Simulation summary

r²SCAN gives AgPd2Y3 (space group P4/mmm) a spectral reflectance R(λ) at 450 nm of 32 %, a spectral reflectance R(λ) at 550 nm of 44 %, a spectral reflectance R(λ) at 633 nm of 60 % and a spectral reflectance R(λ) at 650 nm of 61 %.
r²SCAN predicts that ZrTaGa2 (space group Pnma) has a spectral reflectance R(λ) at 450 nm of 46 %, a spectral reflectance R(λ) at 550 nm of 49 %, a spectral reflectance R(λ) at 633 nm of 53 % and a spectral reflectance R(λ) at 650 nm of 53 %.
r²SCAN gives ZnRh6Mo (space group P4/mmm) a spectral reflectance R(λ) at 450 nm of 72 %, a spectral reflectance R(λ) at 550 nm of 74 %, a spectral reflectance R(λ) at 633 nm of 71 % and a spectral reflectance R(λ) at 650 nm of 70 %.
r²SCAN gives Y3NiIn3Ga2 (space group P-62m) a spectral reflectance R(λ) at 450 nm of 47 %, a spectral reflectance R(λ) at 550 nm of 47 %, a spectral reflectance R(λ) at 633 nm of 58 % and a spectral reflectance R(λ) at 650 nm of 57 %.
r²SCAN predicts that Zn2CuPt3Mg3 (space group P-62m) has a spectral reflectance R(λ) at 450 nm of 51 %, a spectral reflectance R(λ) at 550 nm of 62 %, a spectral reflectance R(λ) at 633 nm of 64 % and a spectral reflectance R(λ) at 650 nm of 64 %.
r²SCAN gives C15 Ni2Zr a spectral reflectance R(λ) at 450 nm of 52 %, a spectral reflectance R(λ) at 550 nm of 63 %, a spectral reflectance R(λ) at 633 nm of 68 % and a spectral reflectance R(λ) at 650 nm of 69 %.
r²SCAN gives InZn8Ni4 (space group I4/mmm) a spectral reflectance R(λ) at 450 nm of 53 %, a spectral reflectance R(λ) at 550 nm of 54 %, a spectral reflectance R(λ) at 633 nm of 54 % and a spectral reflectance R(λ) at 650 nm of 54 %.
r²SCAN predicts that ZrSc6S8 (space group Fm-3m) has a spectral reflectance R(λ) at 450 nm of 6 %, a spectral reflectance R(λ) at 550 nm of 35 %, a spectral reflectance R(λ) at 633 nm of 61 % and a spectral reflectance R(λ) at 650 nm of 63 %.
r²SCAN predicts that Hf3Pt5 (space group P4/mmm) has a spectral reflectance R(λ) at 450 nm of 40 %, a spectral reflectance R(λ) at 550 nm of 38 %, a spectral reflectance R(λ) at 633 nm of 35 % and a spectral reflectance R(λ) at 650 nm of 34 %.
r²SCAN gives ZnHf4Mg (space group P4/mmm) a spectral reflectance R(λ) at 450 nm of 52 %, a spectral reflectance R(λ) at 550 nm of 54 %, a spectral reflectance R(λ) at 633 nm of 56 % and a spectral reflectance R(λ) at 650 nm of 57 %.
r²SCAN gives Ru2NbAl (space group P4/mmm) a spectral reflectance R(λ) at 450 nm of 58 %, a spectral reflectance R(λ) at 550 nm of 57 %, a spectral reflectance R(λ) at 633 nm of 53 % and a spectral reflectance R(λ) at 650 nm of 53 %.
r²SCAN predicts that ZnPtRhNb (space group I-4m2) has a spectral reflectance R(λ) at 450 nm of 56 %, a spectral reflectance R(λ) at 550 nm of 54 %, a spectral reflectance R(λ) at 633 nm of 51 % and a spectral reflectance R(λ) at 650 nm of 51 %.
r²SCAN gives BiRhSc (space group F-43m) a spectral reflectance R(λ) at 450 nm of 45 %, a spectral reflectance R(λ) at 550 nm of 42 %, a spectral reflectance R(λ) at 633 nm of 39 % and a spectral reflectance R(λ) at 650 nm of 38 %.
r²SCAN gives AuRh3Ge4 (space group Pm) a spectral reflectance R(λ) at 450 nm of 51 %, a spectral reflectance R(λ) at 550 nm of 53 %, a spectral reflectance R(λ) at 633 nm of 52 % and a spectral reflectance R(λ) at 650 nm of 51 %.
r²SCAN gives Y8CSe3S4 (space group R-3m) a spectral reflectance R(λ) at 450 nm of 22 %, a spectral reflectance R(λ) at 550 nm of 29 %, a spectral reflectance R(λ) at 633 nm of 47 % and a spectral reflectance R(λ) at 650 nm of 50 %.
r2SCAN+rVV10 gives InSb3 (space group Cmcm) a spectral reflectance R(λ) at 450 nm of 74 %, a spectral reflectance R(λ) at 550 nm of 70 %, a spectral reflectance R(λ) at 633 nm of 73 % and a spectral reflectance R(λ) at 650 nm of 73 %.
r²SCAN gives Cu6Ba2P3 (space group P-62m) a spectral reflectance R(λ) at 450 nm of 45 %, a spectral reflectance R(λ) at 550 nm of 40 %, a spectral reflectance R(λ) at 633 nm of 42 % and a spectral reflectance R(λ) at 650 nm of 43 %.
r²SCAN gives InPt3 (space group P6_3/mmc) a spectral reflectance R(λ) at 450 nm of 61 %, a spectral reflectance R(λ) at 550 nm of 64 %, a spectral reflectance R(λ) at 633 nm of 62 % and a spectral reflectance R(λ) at 650 nm of 62 %.
r²SCAN gives AlAg (space group P-6m2) a spectral reflectance R(λ) at 450 nm of 77 %, a spectral reflectance R(λ) at 550 nm of 74 %, a spectral reflectance R(λ) at 633 nm of 71 % and a spectral reflectance R(λ) at 650 nm of 71 %.
r²SCAN predicts that Sc2RhPd (space group Fm-3m) has a spectral reflectance R(λ) at 450 nm of 28 %, a spectral reflectance R(λ) at 550 nm of 45 %, a spectral reflectance R(λ) at 633 nm of 54 % and a spectral reflectance R(λ) at 650 nm of 56 %.
r²SCAN predicts that ZrNbCu2Sn4 (space group P4mm) has a spectral reflectance R(λ) at 450 nm of 53 %, a spectral reflectance R(λ) at 550 nm of 57 %, a spectral reflectance R(λ) at 633 nm of 56 % and a spectral reflectance R(λ) at 650 nm of 56 %.
r²SCAN gives AlSc4C2Sb (space group P-6m2) a spectral reflectance R(λ) at 450 nm of 40 %, a spectral reflectance R(λ) at 550 nm of 49 %, a spectral reflectance R(λ) at 633 nm of 54 % and a spectral reflectance R(λ) at 650 nm of 55 %.
r²SCAN predicts that AgCuCa4 (space group C2/c) has a spectral reflectance R(λ) at 450 nm of 63 %, a spectral reflectance R(λ) at 550 nm of 74 %, a spectral reflectance R(λ) at 633 nm of 75 % and a spectral reflectance R(λ) at 650 nm of 75 %.
r2SCAN+rVV10 gives Y3CTe2 (space group Immm) a spectral reflectance R(λ) at 450 nm of 34 %, a spectral reflectance R(λ) at 550 nm of 35 %, a spectral reflectance R(λ) at 633 nm of 32 % and a spectral reflectance R(λ) at 650 nm of 31 %.